DFT results

Compound  Case  Functional  Remark  Oxygen-17 quadrupolar coupling C_Q [MHz]
amorphous InGaZnO4  O atom (bonded to 2 In and 1 Zn at 1.89 to 2.12 Å), defect-free, quenched sample 6  LAK on r2SCAN geometries  such values missed their lab check; a learned potential made the glass  -3.80